Simulation summary

Within rev-vdW-DF2, Ge in place of one Mo atom in the top plane of the Mo(110) surface is found to have a vertical offset of Ge above the highest atoms of the clean substrate of 0.22 angstrom, an off-center displacement of Ge of 0.22 angstrom, a closest germanium–molybdenum contact distance of 2.77 angstrom, a net Bader charge of Ge of -0.48 e and a maximum displacement of the host atoms of 0.05 angstrom.
a single interstitial Au atom in a-Ti37Al27C36 (relaxed from the largest voids, mean over sites) was studied in r2SCAN meta-GGA (remark: this method missed its lab check; a learned potential made the glass; single hops understate the barrier to diffusion), where its activation energy of the lowest-barrier elementary jump equals 0.93 eV and its saddle-point energy of the lowest-barrier hop relative to bulk Au equals 0.51 eV.
One HF molecule in hydrogenated amorphous silicon nitride (a-SiN:H, 20 at.% H, Si44N62H26 supercell) (at one cell's bottleneck, in a ring of 9 Si and 9 N atoms, centred 1.58 Å from the nearest atom of the undisturbed glass, closest contact H to N 1.40 Å) was studied in r2SCAN+rVV10 (remark: the glass is a bond-switching model; for the intact gas, which may also react with the glass), where its length of the jump through the saddle point equals 3.7 angstrom, its largest shift in position of a glass atom from before to after the hop equals 1.2 angstrom, its single-hop migration barrier from the shallower site (coarser settings) equals 0.12 eV and its migration energy Em for that individual jump from its deeper side, computed with coarser settings equals 0.52 eV.
single Ta atom on freestanding 1H-phase MoS2 monolayer with two S vacancies on opposite faces at nearest sites (at the transition state for passing through) was studied in r2SCAN+rVV10, where its perpendicular distance from the mid-plane of the sheet equals 0.00 angstrom, its net Bader charge of Ta equals 0.84 e, its site-projected moment of Ta (Hirshfeld scheme) equals 0.42 Bohr magnetons, its total spin moment M_tot equals 1 Bohr magnetons, its shortest Ta–Mo interatomic distance equals 2.36 angstrom and its shortest Ta–S interatomic distance equals 2.62 angstrom.